## (101) surface of α-cristobalite SiO₂ with a single-silanol density of 4.9 nm⁻², etch step (*O)Si(OH)3 + HF(g) → *OH + SiF(OH)3(g) (HF breaking the last Si-O back bond; once the site has reacted with 2 H2O), 1.63 nm² slab model
r2SCAN+rVV10 results
ZPE correction to the activation energy from the adsorbed state: -0.06 eV
zero-point energy difference, transition state minus isolated reactants: 0.04 eV
change in zero-point energy upon adsorption, before reaction: 0.1 eV
change in zero-point energy from isolated reactants to isolated products: -0.01 eV

## monolayer WS₂ supported by a polar CuInP₂S₆ monolayer, (2×2)/(1×1) heterostructure, polar layer lattice-matched by strain and polarized away from the WS₂ on its Cu-free face
HSE06 on r2SCAN+rVV10 geometries results
remark: not checked against measurements
valence band maximum relative to the vacuum above (at K in the supercell's folded zone): -6.126 eV
fraction of the VBM state localized on layer 1 from the bottom: 0.00 %
fraction of the VBM state localized on layer 2 from the bottom: 100 %
conduction-band minimum (CBM) at Γ in the folded zone, measured from the upper vacuum level: -4.806 eV
CBM weight on layer 1 from the bottom: 98 %
CBM weight on layer 2 from the bottom: 2 %

## gas-phase electron-impact dissociative ionization e + CrF₄ → CrF₃⁺ + F + 2e
B2GP-PLYP-D3(BJ)//ωB97X-D3(BJ) results
remark: not checked against measurements
0 K thermochemical threshold energy: 15.11 eV

## ZnInGaO₄ in R3m, #160, interstitial Si (Siᵢ)
r2SCAN results
remark: the guest may have taken a host atom's site; this charge state isn't settled
d_min(Si–O), q = +4: 1.63 angstrom
d_min(Si–O), q = +3: 1.65 angstrom

## calcium- and niobium-codoped wurtzite GaN, with 33.3% and 16.7% of cation sites occupied, respectively, zero stress, single Ga₂₄Ca₁₆Nb₈N₄₈ SQS, monodomain state
r2SCAN results
remark: the same calculation in r2SCAN+rVV10 missed its lab check; functionals disagree widely
piezoelectric strain coefficient d33,f of a laterally clamped film, along c: 5.17 pm/V

## Si at the Σ5 (001) twist grain boundary in bcc Mo, one solute atom per 0.99 nm²
PBEsol results
remark: the same calculation in r2SCAN missed its lab check
energy change on moving the solute from a substitutional site in bulk Mo to the most stable segregation site: -0.80 eV

## atomic hydrogen on the (111) surface of iridium precovered with 1.2 ethylcyclopentadienyl groups per square nanometer, lateral cell area: 1.61 nm²
rev-vdW-DF2 results
closest H(ads)–Ir(surf) contact: 1.89 angstrom

## alpha-Al2O3 in R-3c, C on Al's site next to a vacancy of O, charge +3
r2SCAN results
Bader partial charge q on one oxygen atom lying 3.6 Å from the defect center: -1.67 e
Bader partial charge q on one aluminum atom lying 4.2 Å from the defect center: 2.48 e
average net Bader charge of 2 oxygen atoms at a distance of 4.3 Å from the defect centre: -1.69 e
Bader partial charge q on one oxygen atom lying 4.5 Å from the defect center: -1.69 e
Bader partial charge q on one aluminum atom lying 4.5 Å from the defect center: 2.49 e

## 3C-SiC, K on the Si site (KSi), defect conc. 1E20/cm3, q = +1, 2 unpaired e⁻, excl. free-carrier scattering
PBEsol (partly with r2SCAN force constants) + T-matrix and Boltzmann transport results
remark: the same calculation in r2SCAN missed its lab check on dopants that give free carriers; the defect's scattering is probably a little low; leaves out scattering by the defect's spin or reorientation; may not be converged in the phonon mesh
kL (T = 200 K): 223 W/m·K
kL (T = 400 K): 139 W/m·K
kL (T = 600 K): 103 W/m·K

## amorphous Si₃N₄ surface with 4.3 NH₂ nm⁻² and 4.3 NH nm⁻², reaction [C2H3O2]* + Hf(MeCp)2Me(OMe) → Me* + [C2H3O2]Hf(MeCp)2(OMe) (Hf(MeCp)2Me(OMe) = methoxo(methyl)bis(methylcyclopentadienyl)hafnium) at a full inhibitor layer of acetic acid (bound by AcOH + NH2* → C2H3O2* + NH3; 4.3 per nm²), less one molecule per cell,, slab cell with a surface area of 1.16 nm²
ωB97M-V//r2SCAN+rVV10 results
remark: not checked against measurements; its edge-sharing tetrahedra may be unusually reactive; one patch of a glass that a learned potential made; the slab has a lower form
energy change of reaction from isolated reactants to adsorbed products: -1.54 eV
overall reaction energy, separated reactants to separated products: -0.59 eV

## regular Zn–O bond near the interface between amorphous InGa₃Zn₂O₈ and amorphous HfO₂ on top of it, 0.3 Å into the amorphous HfO2 from interface 1, total charge 0, reaction: Zn-O + H2 → Zn-H + H-O
r2SCAN results
remark: one path at one site in one model; the bonds that change differ from those named; the end differs between HSE06 and r2SCAN; only H's modes are counted; not checked against measurements
vibrational zero-point term in the forward activation barrier for ¹H: -0.045 eV
ΔE_ZPE‡ (forward, D): -0.032 eV
zero-point correction to the reverse barrier with hydrogen: -0.094 eV
zero-point energy correction to the reverse barrier for deuterium: -0.066 eV
ZPE correction to the reaction energy (H): 0.049 eV
zero-point vibrational energy (ZPVE) correction to the energy of reaction, deuterium case: 0.035 eV

## bare (111) face of platinum, reaction MoCp2H2 → MoH2(C5H5)* + C5H5* (MoCp2H2 = bis(cyclopentadienyl)dihydridomolybdenum), slab cell with a surface area of 1.07 nm²
optB88-vdW//r2SCAN+rVV10 results
remark: r2SCAN+rVV10 missed its lab check on barriers; a higher saddle may lie on the way; its electronic state is in doubt; the path was followed in a higher electronic state
saddle-point energy relative to the isolated reactants: -2.44 eV

## gas-phase dissociation ZrCl(OMe)2 → ZrCl(OMe) + OCH3
r2SCAN-D4//ωB97X-D3(BJ) results
remark: not checked against measurements; a ground state's spin is unsure
D_0: 5.02 eV

## interstitial Ca in amorphous Si₄O₅N₂, net charge 0, mean of per-cell minimum-energy sites
r2SCAN results
remark: this method missed its lab check; a learned potential made the glass
shortest Ca–X distance (X = any atom): 2.28 angstrom

## amorphous 1:2:1 indium-gallium-zinc oxide, O atom (bonded to 1 In and 2 Ga; to 1 In, 2 Ga and 1 Zn without the defect; 2.88 Å from the defect) at an O vacancy (charge +2; the missing O was bonded to 1 In, 2 Ga and 1 Zn; nearest metals Ga at 2.4 Å, Zn at 2.5 Å, In at 2.5 Å, Ga at 2.8 Å and Ga at 3.6 Å)
r2SCAN results
remark: not checked against measurements; a learned potential made the glass; without the cell's charged background, about 0.2 eV higher per unit of positive charge; with the core hole its sign may differ
initial-state contribution to the O 1s binding energy shift from the average over O atoms in the defect-free film: 0.02 eV
initial-state chemical shift of the O 1s XPS binding energy from the same atom's defect-free value: -0.13 eV

## the gas-phase dissociative electron attachment e⁻ + GeCl3(NEt2) → GeCl3⁻ + NEt2
ωB97M-V//ωB97X-D3(BJ) results
remark: not checked against measurements
0 K thermochemical threshold energy: -0.85 eV